DFT results

* low-cristobalite SiO₂ (101) facet terminated by single silanols at 4.9/nm², O atom (in H3O3Si; bonded to H and O; accepting an H bond from O, donating an H bond to O) of the adsorbed product of the step O-SiH3* + O3 → O-SiH2(OOOH)* (earlier: SiH3(NiPr2) binds at O-H and loses NiPr2 as HNiPr2), coverage 0.61 per nm²: r2SCAN on r2SCAN+rVV10 geometries (remark: the product may have lower forms; less sure, as electrons probably drifted into a level that the hole pulls down) Q_Bader of O (final state, incl. core-hole charge) -0.37 e, gain in QTAIM electron population of the adsorbate due to the core hole (exaggerates the charge transfer) 0.11
* AlN [P6₃mc, No. 186], periodically ordered alloy containing 1 B_Al per 4 Al lattice sites, wurtzite structure, neutral Al3BN4 cell of symmetry P3m1, B fills whole (0001) planes, in tension along [0001], other stresses relaxed: r²SCAN strain energy at 1% tensile strain 1.3 meV/atom, strain energy at 2.5% tensile strain 8.5 meV/atom, strain energy at 5% tensile strain 33.8 meV/atom, strain energy at 7.5% tensile strain 74.7 meV/atom, strain energy at 10% tensile strain 129.3 meV/atom, strain energy at 12.5% tensile strain 194.3 meV/atom